Simulation summary

| Compound | Space group | Functional | Result |
|---|---|---|---|
| BeGa₂S₄ | #121 | DFT (r2SCAN) | ρ_calc 3.40 g/cc; E_hull (compound itself excluded from the hull) -16 meV per atom; crystal binding energy relative to isolated atoms 3.99 eV per atom |
| Sr₂SbI | #166 | hybrid DFT (HSE06) | calculated bandgap energy 1.72 eV |
| Ca₂BiCl | #166 | DFT (r2SCAN) | ε∞ (r2SCAN) 6.64 |